Calculated properties

HSE06 on r2SCAN geometries gives β-Ga2O3:S (C2/m) with [S] = 1.6×10²¹ cm⁻³ (2.78% of the O sites) (periodic array of neutral dopants, site beside 3 Ga (1 of them tetrahedral), at the undoped r2SCAN lattice, no spin-orbit coupling) (remark: not checked against measurements) a band velocity relative to the undoped band's (corrected for the array's band folding, conduction band, at the level that one electron per dopant would reach) of 1.01, a spectral weight kept by the unfolded band (conduction band, at the level that one electron per dopant would reach) of 96 %, a share of the band on S (conduction band, at the level that one electron per dopant would reach) of 1.8 % and a share of the band on the replaced atom before doping (conduction band, at the level that one electron per dopant would reach) of 1.5 %. DFT (r2SCAN) predicts that Zn-site-doped ZnO (P63mc, [Mo]/([Mo]+[Zn]) = 2.78%, N_Mo = 1.2×10²¹ cm⁻³) (periodic dopant array, charge state q = 0, cell fixed to the undoped r2SCAN lattice, local symmetry 3m, no SOC) (remark: not checked against measurements) has a band velocity relative to the undoped band's (corrected for the array's band folding, at the Fermi surface) of 0.94, a spectral weight kept by the unfolded band (at the Fermi surface) of 92 %, a share of the band on Mo (at the Fermi surface) of 3.6 % and a share of the band on the replaced atom before doping (at the Fermi surface) of 1.2 %. LAK on r2SCAN geometries gives C2/m β-Ga2O3 with 1.11% H substitution on the O sublattice (6.3×10²⁰ dopants/cm³) (ordered neutral dopants, 3 Ga neighbors (1 tetrahedral), undoped-host lattice (r2SCAN), site sym. m, w/o SOC) (remark: not checked against measurements; another form is close in energy, and other methods may prefer it) a band velocity relative to the undoped band's (corrected for the array's band folding, at the Fermi surface) of 0.95, a spectral weight kept by the unfolded band (at the Fermi surface) of 94 %, a share of the band on H (at the Fermi surface) of 0.3 % and a share of the band on the replaced atom before doping (at the Fermi surface) of 0.5 %. TASK on r2SCAN geometries predicts that cubic SiC (3C, F-43m) doped with 4.5×10²⁰ cm⁻³ Sb (0.926% of the C sites) (periodically repeated neutral dopants, lattice constants fixed at the undoped r2SCAN values, no SOC) (remark: not checked against measurements) has a band velocity relative to the undoped band's (corrected for the array's band folding, at the Fermi surface) of 1, a spectral weight kept by the unfolded band (at the Fermi surface) of 79 %, a share of the band on Sb (at the Fermi surface) of 2.7 % and a share of the band on the replaced atom before doping (at the Fermi surface) of 0.3 %. TASK on r2SCAN geometries gives heavily doped SiGe (F-43m) with 0.926% substitution of Ge by Sn ([Sn] = 2.2×10²⁰ cm⁻³) (non-SOC calculation, ordered alloy host at its undoped r2SCAN lattice constants, periodic neutral impurity array) (remark: not checked against measurements) a band velocity relative to the undoped band's (corrected for the array's band folding, conduction band, at the level that one electron per dopant would reach) of 1, a spectral weight kept by the unfolded band (conduction band, at the level that one electron per dopant would reach) of 99 %, a share of the band on Sn (conduction band, at the level that one electron per dopant would reach) of 0.4 % and a share of the band on the replaced atom before doping (conduction band, at the level that one electron per dopant would reach) of 0.5 %. TASK on r2SCAN geometries predicts that heavily Al-doped 4H-SiC (P6_3mc) with 2.08% substitution on the C sublattice (1.0×10²¹ cm⁻³) (ordered neutral h-site dopants, 4 Si neighbors, undoped-host lattice (r2SCAN), site sym. 3m, w/o SOC) (remark: not checked against measurements; another form is close in energy, and other methods may prefer it) has a band velocity relative to the undoped band's (corrected for the array's band folding, valence band, at the level that one hole per dopant would reach) of 0.79, a spectral weight kept by the unfolded band (valence band, at the level that one hole per dopant would reach) of 75 %, a share of the band on Al (valence band, at the level that one hole per dopant would reach) of 0.5 % and a share of the band on the replaced atom before doping (valence band, at the level that one hole per dopant would reach) of 1.6 %. LAK on r2SCAN geometries gives R3m InGaZnO4 with 25% of the In atoms replaced by B (3.1×10²¹ cm⁻³) (Ga/Zn layer-ordered crystal, periodic neutral dopants on Cs sites, pristine r2SCAN cell, no SOC) (remark: not checked against measurements; the host is distorted throughout the cell) a band velocity relative to the undoped band's (corrected for the array's band folding, conduction band, at the level that one electron per dopant would reach) of 0.92, a spectral weight kept by the unfolded band (conduction band, at the level that one electron per dopant would reach) of 76 %, a share of the band on B (conduction band, at the level that one electron per dopant would reach) of 0.8 % and a share of the band on the replaced atom before doping (conduction band, at the level that one electron per dopant would reach) of 5.9 %. HSE06 on r2SCAN geometries gives β-Ga2O3 (C2/m) with B on 8.33% of the Ga sites (3.2×10²¹ cm⁻³) (periodic array of neutral dopants, site beside 4 O, at the undoped r2SCAN lattice, no spin-orbit coupling) (remark: not checked against measurements) a band velocity relative to the undoped band's (corrected for the array's band folding, conduction band, at the level that one electron per dopant would reach) of 0.97, a spectral weight kept by the unfolded band (conduction band, at the level that one electron per dopant would reach) of 89 %, a share of the band on B (conduction band, at the level that one electron per dopant would reach) of 1.0 % and a share of the band on the replaced atom before doping (conduction band, at the level that one electron per dopant would reach) of 3.6 %. TASK on r2SCAN geometries predicts that In-site-doped In2O3 (Ia-3) with [Lu]/([Lu] + [In]) = 3.12% (9.5×10²⁰ cm⁻³) (uncharged dopants in a regular array, each next to 6 oxygen atoms, r2SCAN lattice as before doping, point symmetry 2 at the dopant, SOC ignored) (remark: not checked against measurements; another form is close in energy, and other methods may prefer it) has a band velocity relative to the undoped band's (corrected for the array's band folding, conduction band, at the level that one electron per dopant would reach) of 0.98, a spectral weight kept by the unfolded band (conduction band, at the level that one electron per dopant would reach) of 98 %, a share of the band on Lu (conduction band, at the level that one electron per dopant would reach) of 0.5 % and a share of the band on the replaced atom before doping (conduction band, at the level that one electron per dopant would reach) of 1.7 %. LAK on r2SCAN geometries predicts that SiGe (space group F-43m) doped with In to 1.5×10²¹ cm⁻³ (6.25% substitution of Si) (non-SOC calculation, ordered alloy host at its undoped r2SCAN lattice constants, periodic neutral impurity array) (remark: not checked against measurements; the mass is rough, as the band is strongly mixed) has a band velocity relative to the undoped band's (corrected for the array's band folding, at the Fermi surface) of 0.97. TASK on r2SCAN geometries gives InAs (F-43m) with Sn on 3.7% of the In sites (6.6×10²⁰ cm⁻³) (periodic array of neutral dopants, at the undoped r2SCAN+rVV10 lattice, no spin-orbit coupling) (remark: not checked against measurements; the band is ill-defined at some k-points) a band velocity relative to the undoped band's (corrected for the array's band folding, at the Fermi surface) of 1, a spectral weight kept by the unfolded band (at the Fermi surface) of 91 %, a share of the band on Sn (at the Fermi surface) of 4.8 % and a share of the band on the replaced atom before doping (at the Fermi surface) of 2.2 %. DFT (r2SCAN) gives Si3Ge (P-4m2) with Ga on 6.25% of the Ge sites (7.5×10²⁰ cm⁻³) (ordered alloy, periodic array of neutral dopants, at the undoped r2SCAN lattice, no spin-orbit coupling) (remark: not checked against measurements) a band velocity relative to the undoped band's (corrected for the array's band folding, at the Fermi surface) of 1, a spectral weight kept by the unfolded band (at the Fermi surface) of 94 %, a share of the band on Ga (at the Fermi surface) of 4.9 % and a share of the band on the replaced atom before doping (at the Fermi surface) of 2.1 %. TASK on r2SCAN geometries predicts that InGaZnO4 (R3m) with Si on 25% of the Ga sites (3.1×10²¹ cm⁻³) (crystal with Ga and Zn in separate layers, periodic array of neutral dopants, at the undoped r2SCAN lattice, no spin-orbit coupling) (remark: not checked against measurements) has a band velocity relative to the undoped band's (corrected for the array's band folding, at the Fermi surface) of 0.94, a spectral weight kept by the unfolded band (at the Fermi surface) of 89 %, a share of the band on Si (at the Fermi surface) of 2.8 % and a share of the band on the replaced atom before doping (at the Fermi surface) of 4.8 %. TASK on r2SCAN geometries gives O-site-doped ZnO (P63mc, [H]/([H]+[O]) = 6.25%, N_H = 2.6×10²¹ cm⁻³) (periodic dopant array, charge state q = 0, cell fixed to the undoped r2SCAN lattice, local symmetry 3m, no SOC) (remark: not checked against measurements; another form is close in energy, and other methods may prefer it; the mass is rough, as the band is strongly mixed) a band velocity relative to the undoped band's (corrected for the array's band folding, at the Fermi surface) of 0.47. HSE06 on r2SCAN geometries gives heavily doped SiGe (F-43m) with 3.12% substitution of Si by N ([N] = 7.3×10²⁰ cm⁻³) (non-SOC calculation, ordered alloy host at its undoped r2SCAN lattice constants, periodic neutral impurity array) (remark: not checked against measurements) a band velocity relative to the undoped band's (corrected for the array's band folding, conduction band, at the level that one electron per dopant would reach) of 0.91, a spectral weight kept by the unfolded band (conduction band, at the level that one electron per dopant would reach) of 76 %, a share of the band on N (conduction band, at the level that one electron per dopant would reach) of 3.1 % and a share of the band on the replaced atom before doping (conduction band, at the level that one electron per dopant would reach) of 1.5 %. DFT (r2SCAN) predicts that 1.85 at.% In-substituted Si (Fd-3m, impurity density 9.2×10²⁰ cm⁻³) (periodically repeated neutral dopants, lattice constants fixed at the undoped r2SCAN values, no SOC) (remark: not checked against measurements; the mass is rough, as the band is strongly mixed) has a band velocity relative to the undoped band's (corrected for the array's band folding, at the Fermi surface) of 0.96. TASK on r2SCAN geometries predicts that SiGe (F-43m) with Bi on 3.12% of the Ge sites (7.3×10²⁰ cm⁻³) (ordered alloy, periodic array of neutral dopants, at the undoped r2SCAN lattice, no spin-orbit coupling) (remark: not checked against measurements; the mass is rough, as the band is strongly mixed) has a band velocity relative to the undoped band's (corrected for the array's band folding, at the Fermi surface) of 1.02. DFT (r2SCAN) gives GaN (space group P6_3mc) doped with 6.1×10²⁰ cm⁻³ of Be replacing 1.39% of the Ga atoms (periodically repeated neutral dopants, lattice constants fixed at the undoped r2SCAN values, no SOC) (remark: not checked against measurements) a band velocity relative to the undoped band's (corrected for the array's band folding, at the Fermi surface) of 0.98, a spectral weight kept by the unfolded band (at the Fermi surface) of 81 %, a share of the band on Be (at the Fermi surface) of 0.4 % and a share of the band on the replaced atom before doping (at the Fermi surface) of 0.3 %. LAK on r2SCAN geometries predicts that SnO2 (P42/mnm) heavily doped with S to 1.1×10²¹ cm⁻³ (2.08% substitution of O) (periodic array of neutral dopants, at the undoped r2SCAN lattice, site symmetry m, no spin-orbit coupling) (remark: not checked against measurements; another form is close in energy, and other methods may prefer it) has a band velocity relative to the undoped band's (corrected for the array's band folding, conduction band, at the level that one electron per dopant would reach) of 1, a spectral weight kept by the unfolded band (conduction band, at the level that one electron per dopant would reach) of 96 %, a share of the band on S (conduction band, at the level that one electron per dopant would reach) of 1.5 % and a share of the band on the replaced atom before doping (conduction band, at the level that one electron per dopant would reach) of 0.9 %. HSE06 on r2SCAN geometries predicts that cubic SiC (3C, F-43m) doped with 7.6×10²⁰ cm⁻³ Al (1.56% of the Si sites) (periodically repeated neutral dopants, lattice constants fixed at the undoped r2SCAN values, no SOC) (remark: not checked against measurements) has a band velocity relative to the undoped band's (corrected for the array's band folding, at the Fermi surface) of 0.91, a spectral weight kept by the unfolded band (at the Fermi surface) of 84 %, a share of the band on Al (at the Fermi surface) of 2.2 % and a share of the band on the replaced atom before doping (at the Fermi surface) of 0.4 %. TASK on r2SCAN geometries gives ZnO (P63mc) with In on 1.39% of the Zn sites (5.9×10²⁰ cm⁻³) (periodic array of neutral dopants, at the undoped r2SCAN lattice, no spin-orbit coupling) (remark: not checked against measurements) a band velocity relative to the undoped band's (corrected for the array's band folding, at the Fermi surface) of 0.99, a spectral weight kept by the unfolded band (at the Fermi surface) of 93 %, a share of the band on In (at the Fermi surface) of 5.8 % and a share of the band on the replaced atom before doping (at the Fermi surface) of 0.7 %. TASK on r2SCAN geometries predicts that InGaZnO4 (R3m) with Zr on 6.25% of the Ga sites (7.7×10²⁰ cm⁻³) (crystal with Ga and Zn in separate layers, periodic array of neutral dopants, at the undoped r2SCAN lattice, no spin-orbit coupling) (remark: not checked against measurements) has a band velocity relative to the undoped band's (corrected for the array's band folding, at the Fermi surface) of 0.99, a spectral weight kept by the unfolded band (at the Fermi surface) of 98 %, a share of the band on Zr (at the Fermi surface) of 0.4 % and a share of the band on the replaced atom before doping (at the Fermi surface) of 1.1 %. DFT (r2SCAN) gives R3m InGaZnO4 with Lu substituted for 6.25% of the Zn atoms (7.7×10²⁰ cm⁻³) (ordered uncharged dopants in a crystal with separate gallium and zinc layers, r2SCAN-optimized lattice of the undoped material, spin-orbit effects ignored) (remark: not checked against measurements) a band velocity relative to the undoped band's (corrected for the array's band folding, at the Fermi surface) of 0.99, a spectral weight kept by the unfolded band (at the Fermi surface) of 99 %, a share of the band on Lu (at the Fermi surface) of 0.5 % and a share of the band on the replaced atom before doping (at the Fermi surface) of 0.5 %. DFT (r2SCAN) gives heavily doped SiGe (F-43m) with 3.7% substitution of Ge by Sb ([Sb] = 8.7×10²⁰ cm⁻³) (non-SOC calculation, ordered alloy host at its undoped r2SCAN lattice constants, periodic neutral impurity array) (remark: not checked against measurements) a band velocity relative to the undoped band's (corrected for the array's band folding, at the Fermi surface) of 1, a spectral weight kept by the unfolded band (at the Fermi surface) of 99 %, a share of the band on Sb (at the Fermi surface) of 4.9 % and a share of the band on the replaced atom before doping (at the Fermi surface) of 2.0 %.